Q: What does r2SCAN give for a lutetium atom occupying a lanthanum lattice site (LuLa) in Fe1 La2 Li1 O6 in R-3 (with 12.5% lutetium) (remark: not the ground state)?
A: The total spin moment m_s of the cell is 12 μB and the maximum spin magnetic moment on a single atom is 2.453 μB.

Q: What does vdW-DF3-opt1 give for Ta substituting for Ti in epsilon-Ti2N in P42/mnm (1 in 16) (remark: doubtful: it includes the strain energy of another functional's geometry)?
A: The substitutional energy is 0.68 eV.

Task: estimate the r2SCAN+rVV10 result for the (010) surface of Nb2 O8 Ti1 W1 in Cmmm (thickness t = 3.4 Å).
Answer: workfunction 5.44 eV

Task: estimate the BEEF-vdW result for the (110) surface of Hf3 Ni2 Ta1 in Fmm2 (thickness t = 8.8 Å) (remark: doubtful: it includes the strain energy of another functional's geometry).
Answer: specific surface energy 2.20 J/m^2

Q: What does r2SCAN give for neutral antisite iron on the vanadium sublattice (Fe_V) in Fe1 Ir1 V6 in Pm-3 (32-atom supercell, elemental reference states) (remark: doubtful: the cells may be in different spin or electronic states, so their differences needn't come from the stated change)?
A: The E_form is 0.48 eV.

Task: estimate the r2SCAN result for Cs2Rh2NiS4 in Fmmm (remark: doubtful).
Answer: Voigt–Reuss–Hill shear modulus 7.24 GPa, Young's modulus (Voigt–Reuss–Hill average) 19.88 GPa, polycrystalline Poisson's ratio ν (Hill average) 0.374, isotropic aggregate V_P 2.758 km/s, aggregate shear-wave velocity V_S 1.238 km/s and Debye temperature derived from elastic moduli 140.8 K

Task: estimate the HISS result for the (110) surface of Ir1 Pt8 in I4/mmm (thickness t = 11.7 Å).
Answer: average DOS within approximately ±0.2 eV of the Fermi level 1.013 states/eV per atom

Task: estimate the MACE-MPA-0+D3(BJ) (machine-learned potential) result for K2 Pd1 S1 Se1 in Cm.
Answer: Debye temperature derived from elastic moduli 232.7 K

Q: What does r2SCAN+SOC give for the (100) surface of Pd1 Sb1 Sr1 in I4_1md (thickness t = 9.0 Å) (remark: doubtful: it includes the strain energy of another functional's geometry)?
A: The specific surface energy is 0.92 J/m^2.

Q: What does r2SCAN give for a neutral Cu-on-Cr antisite in CuCr2O4 in Fd-3m (28-atom cell, from the pure elements) (remark: doubtful)?
A: The E_form is 4.16 eV.

Q: What does PBEsol give for a (010) film of Ba3In2Bi4 (about 7 Å thick (on the ordered crystal's own axes), with Tl for the outermost In)?
A: The average DOS within approximately ±0.2 eV of the Fermi level is 0.334 states/eV per atom.

Task: estimate the PBEsol result for a nickel atom occupying a palladium lattice site (NiPd) in Ag1 Ca4 Pd1 in P4/mcc (substituted fraction x = 1/4).
Answer: substitutional energy 1.46 eV